Computed values

At the DFT-HSE06 level, Al3Ni3RuTi [No. 38] (+1.6% uniaxial strain along [100], other dimensions held) shows a near-Fermi-level density of states (DOS, window half-width ≈ 0.2 eV) of 0.360 states/eV per atom.
According to DFT-PBEsol, Mg5Ti4Sc [No. 123] has a net spin moment of 0.32 μ_B/atom.
At the EAM (force field) level, Cu3NiCo [No. 44] shows a Voigt–Reuss–Hill shear modulus of 64.42 GPa, an E_Hill of 166.2 GPa, a Poisson's ratio (Hill) of 0.290, a speed of sound (longitudinal, polycrystalline) of 4.940 km s⁻¹, a transverse sound velocity vt of the polycrystalline aggregate of 2.688 km s⁻¹ and a ΘD (elastic) of 395.7 K.
At the DFT-PBEsol level, Rh2V5Ta [No. 115] (+1% biaxial strain in the (001) plane) (remark: doubtful: the average over energy may be far from the value at the Fermi level itself, and can even change the other way) shows a near-Fermi-level density of states (DOS, window half-width ≈ 0.2 eV) of 0.823 states/eV per atom.